Simulation summary

Calculations on the reaction SiH3Me → SiH2Me* + H* (SiH3Me = methylsilane) on Si0.5Ge0.5(100)-(2×1), with one Cl on each dimer atom (1.22 nm² cell) with optB88-vdW//r2SCAN+rVV10 (remark: r2SCAN+rVV10 missed its lab check on barriers; one random arrangement of the alloy) yield an activation barrier (from the adsorbed state) of 1.67 eV and a transition-state energy (relative to the separated reactants) of 1.41 eV.

With r2SCAN+rVV10, we obtain for the reaction Si-H* + SiMe3(NMe2) → Si-NMe2* + SiHMe3 (SiMe3(NMe2) = (dimethylamino)trimethylsilane) on Si(100)-(2×1), with one NH2 and one H on each dimer, and every NH2 on the same side of the row (1.18 nm² cell) (remark: this method missed its lab check on barriers; a higher saddle may lie on the way; an unconfirmed saddle) an activation barrier (from the adsorbed state) of 1.49 eV and a transition-state energy (relative to the separated reactants) of 0.94 eV.

Calculations on the reaction Al-O + H2O → Al-OH + H-O of one molecule with one Al-O bond in a-Al2SiO5 (attack on the Al of one AlO4 unit, at a 1.7 Å bond selected for a low-lying TS and product, leaving O shared by 2 Al at an angle of 126°) with r2SCAN on r2SCAN+rVV10 geometries (remark: barely checked against measurements; a learned potential made the glass; other bonds change too; probably about 0.2 eV too low, to judge by coupled cluster on molecules; the search is unsure in glasses with a metal; includes the molecule's move from another atom, where it may react more easily; next to no barrier is left with zero-point energy; the attacked bond doesn't fully break) yield an activation barrier (from the molecule's lowest state beside the bond) of 0.07 eV.

Calculations on the reaction Sn (second layer) + Si (top layer) → Sn (top layer) + Si (second layer) (direct exchange between the top two layers; the two bonded atoms swap places directly, with no adatom or vacancy to help) on clean Si(001)-2x1 (lateral cell area of 2.36 nm²) with HSE06-D3(BJ)//r2SCAN+rVV10 (remark: not checked against measurements; a bare dimer is flat rather than buckled in some state; its electronic state is in doubt) yield an activation barrier of 1.17 eV and a reverse barrier of 1.57 eV.